DFT results

formula  space group  case  method  result
Ti8Sn  I4/mmm  neutral C interstitial, 27-atom cell  BEEF-vdW  near-Fermi-level density of states (DOS, window half-width ≈ 0.4 eV) 1.256 states/eV per atom
Ti3Au5  P4/mmm  -  DFT (LDA)  near-Fermi-level density of states (DOS, window half-width ≈ 0.4 eV) 0.940 states/eV per atom; maximum local spin moment 0.000 μB
ordered BaIn2.5Ga1.5  C222, #21  -  hybrid DFT (HSE06)  near-Fermi-level density of states (DOS, window half-width ≈ 0.4 eV) 0.239 states/eV per atom
Ta2WMo3N4  P4mm, #99  -  DFT-PBEsol  near-Fermi-level density of states (DOS, window half-width ≈ 0.4 eV) 0.305 states/eV per atom